Simulation summary

K3AuSn4 (space group Pmmn), Bi substituting for Sn (site 2 of 2), 1 in 16; HSE; theoretical HOMO-LUMO energy gap ΔE_HL: 0.000 eV
ordered InP₀.₈₇₅Sb₀.₁₂₅ (space group R3m), Sb_{P}⁰ (site 6 of 7), supercell of 48 atoms; AM05; theoretical HOMO-LUMO energy gap ΔE_HL: 0.000 eV
ordered In₀.₇₅Al₀.₂₅N (space group P3m1), Sn_{Al} (site 2 of 2), 25% Sn doping; LDA; theoretical HOMO-LUMO energy gap ΔE_HL: 0.000 eV
h-GaTe; vdW-DF3-opt1; theoretical HOMO-LUMO energy gap ΔE_HL: 0.115 eV
tetragonal SiS₂, Ir_{Si}, substituted fraction x = 1/8; DD-r2SCANH (remark: doubtful: the run may have ended in a false, metastable or unconverged electronic or spin state); theoretical HOMO-LUMO energy gap ΔE_HL: 0.000 eV
In₁₁GaAl₆As₁₈ (space group P1); LDA; theoretical HOMO-LUMO energy gap ΔE_HL: 0.119 eV
InAl2As2Sb (space group P3m1); r2SCAN+rVV10; theoretical HOMO-LUMO energy gap ΔE_HL: 0.000 eV
CaAs₂ (space group Pnma), Te_{As} (7-fold site), substituted fraction x = 1/16; HSE; theoretical HOMO-LUMO energy gap ΔE_HL: 0.000 eV
ordered Sn₀.₃₁₂₅Ge₀.₆₈₇₅ (space group P4̄m2); HSE; theoretical HOMO-LUMO energy gap ΔE_HL: 0.000 eV
Sn3Si13 (space group Cm), neutral Si vacancy (site 5 of 13), 32-atom cell; r²SCAN; theoretical HOMO-LUMO energy gap ΔE_HL: 0.000 eV
Ag₄TeO₄S (space group P2₁3), As_{O} (site 2 of 2), substituted fraction x = 1/16; rMS-RPBEl; theoretical HOMO-LUMO energy gap ΔE_HL: 0.000 eV
In4Ga4As3Sb5 (space group Pmm2), neutral Sb vacancy (site 5 of 5), 32-atom cell; r2SCAN+D3(BJ); theoretical HOMO-LUMO energy gap ΔE_HL: 0.000 eV
Cu₂HgO₄ (space group I4₁/amd), Hg_{Cu}⁰, supercell of 28 atoms; GGA-PBEsol (remark: doubtful: the moment doesn't fit the electron count, so bands are partly filled on this k-mesh); theoretical HOMO-LUMO energy gap ΔE_HL: 0.000 eV
Ga4SnSb2Se (space group I-42m), S substituting for Sb, 1 in 8; MS0; theoretical HOMO-LUMO energy gap ΔE_HL: 0.000 eV
Mg₂IrInO₆ (space group R3), Fe_{Ir}, substituted fraction x = 1/4; optB88-vdW (remark: not the ground state); theoretical HOMO-LUMO energy gap ΔE_HL: 0.000 eV
PbPo (space group Fm-3m), neutral Pb-on-Po antisite, 32-atom cell; vdW-DF-cx; theoretical HOMO-LUMO energy gap ΔE_HL: 0.000 eV
MgAuF₅ (space group P1̄); HISS; theoretical HOMO-LUMO energy gap ΔE_HL: 5.569 eV
CoP₂O₇ (space group C2), S_{O} (site 1 of 4), substituted fraction x = 1/21; r2SCAN+rVV10; theoretical HOMO-LUMO energy gap ΔE_HL: 0.000 eV
KCN₄HO₅ (space group Cc), v_{N}⁰ (site 3 of 4), supercell of 24 atoms; HSE; theoretical HOMO-LUMO energy gap ΔE_HL: 3.185 eV; total spin magnetic moment of the cell: 1 μ_B; maximum site-projected spin moment: 0.356 μ_B
ordered In₀.₇₅Al₀.₂₅P₀.₈₇₅Sb₀.₁₂₅ (space group R3m), v_{In}⁰ (site 6 of 6), supercell of 48 atoms; LC-ωPBE (remark: doubtful: the run may have ended in a false, metastable or unconverged electronic or spin state); theoretical HOMO-LUMO energy gap ΔE_HL: 0.000 eV; total spin magnetic moment of the cell: 1 μ_B; maximum site-projected spin moment: 0.570 μ_B
YSb₁₅ (space group R3m); HSE; theoretical HOMO-LUMO energy gap ΔE_HL: 0.071 eV
BaSi₂ (space group P4₃32), Te_{Si}, substituted fraction x = 1/16; HSE; theoretical HOMO-LUMO energy gap ΔE_HL: 0.027 eV
NiTa₂O₆ (space group P4₂/mnm), Ru_{Ni}, substituted fraction x = 1/4; r2SCAN0; theoretical HOMO-LUMO energy gap ΔE_HL: 3.184 eV; total spin magnetic moment of the cell: 6 μ_B; maximum site-projected spin moment: 1.794 μ_B
TaAs (space group I41md), In substituting for Ta, 1 in 18; HSE; theoretical HOMO-LUMO energy gap ΔE_HL: 0.000 eV